Simulation summary

Within DFT-LDA, BaCdCu2O4 (space group Cmmm, #65) is found to have a density of states within about 0.4 eV of the Fermi energy of 0.345 states/eV per atom.

Na2HgSiSe4 (space group I-42m) was studied in GGA-PBEsol, where its B_0 equals 29 GPa.